crystal & system & method & remark & result \\
\hline
outward diffusion of N at the Al/Ru-terminated RuAl(110) surface & 1.3 N atoms/nm², from its most stable site 2.15 to 4.3 Å deep to that up to 2.15 Å deep & r2SCAN+rVV10 + harmonic transition-state theory on rescaled rev-vdW-DF2 geometries and vibrations & not checked against measurements; the slab may have a lower magnetic state & rate constant at 200 °C expressed as log₁₀(k/s⁻¹) -3.4; rate constant at 300 °C expressed as log₁₀(k/s⁻¹) -0.5; rate constant at 400 °C expressed as log₁₀(k/s⁻¹) 1.6 \\
F diffusion into the Mo(111) surface & 1.9 F/nm², most stable site at depth ≤ 2.15 Å → most stable site at 2.15–4.3 Å depth & rev-vdW-DF2 + harmonic transition-state theory & not checked against measurements & rate constant at 200 °C expressed as log₁₀(k/s⁻¹) 4.3; rate constant at 300 °C expressed as log₁₀(k/s⁻¹) 5.7; rate constant at 400 °C expressed as log₁₀(k/s⁻¹) 6.7 \\
hydrogenated amorphous silicon carbonitride (SiCN:H) with 21% H (modelled as Si46N32C26H28) & reaction Si-H + HCl → Si-Cl + H2 of one molecule with one Si-H bond, at one 1.5 Å bond picked as typical, with the attacked Si bonded to H at 1.50, C at 1.78, C at 1.82 and C at 1.97 Å, and the leaving H to 1 Si & transition-state theory on r2SCAN+rVV10 & not checked against measurements; the glass is a bond-switching model; other bonds change too; this glass's gap and easiest reactions may be those of defects; may be several orders of magnitude too high; no tunnelling or back reaction & lg k at 25 °C (rate constant k in s⁻¹, reactant molecule already beside the bond) -11.5; log10(r/s⁻¹) for the per-bond rate r at 25 °C and an equilibrium gas pressure of 1 bar -11.5 \\
outward diffusive transport of sulfur at the stepped (10$\bar{1}$5)-oriented Ru surface & 1.0 at./nm² of S, subsurface-to-surface migration between the most stable sites, starting depth up to 2.15 Å & BEEF-vdW + harmonic transition-state theory on rescaled rev-vdW-DF2 geometries and vibrations & not checked against measurements; a host atom moved far off its site; metastable, as a structure with a displaced host atom lies lower; the saddle leads to a state with a displaced host atom & rate constant at 200 °C expressed as log₁₀(k/s⁻¹) 6.2; rate constant at 300 °C expressed as log₁₀(k/s⁻¹) 7.4; rate constant at 400 °C expressed as log₁₀(k/s⁻¹) 8.2 \\